At the r2SCAN+rVV10 level, a surface Co atom (bonded to 7 Si, and to Cl of the adsorbate; 0.5 Å below the adsorbate-free surface's top heavy atom) beside reacted ZrCl4 (split into Cl3Zr (on Co and Si) and Cl (on Co and Si)) on clean CoSi2(111) surface with Si–Co–Si trilayer termination (θ = 0.91 nm⁻²) (remark: other products may be lower) shows a shortest bond length Co-Si of 2.31 Å, a longest bond length Co-Si of 2.39 Å and a bond length Co-Cl (to the adsorbate) of 2.42 Å.